Simulation summary

| Crystal | Case | Method | Remark | Combined adsorption energy E$_{ads}$ of both molecules in the pre-reaction complex (negative if favourable) [eV] | ΔE (separated reactants → separated products) [eV] | E(adsorbed products) − E(separated reactants) [eV] |
|---|---|---|---|---|---|---|
| noncrystalline SiO$_2$ surface with 4.1 OH per 100 Å² | etch step (*O)SiF3 + HF(g) + MeOH(g) → *OH + CH3OH(g) + SiF4(g) (HF breaking the last Si-O back bond, with MeOH as the proton's relay; once the site has reacted with 2 HF), at the Si that starts bonded to F at 1.56, F at 1.57, F at 1.57 and O at 1.60 Å, whose 1.60 Å bond breaks, 1.45 nm² cell | HSE06-D3(BJ)//r²SCAN+rVV10 with a ωB97M-V cluster correction | not checked against measurements; one patch of a glass that a learned potential made; one site of one small amorphous model; the surface is metastable, as it has a lower form | -1.22 | 0.12 | -0.90 |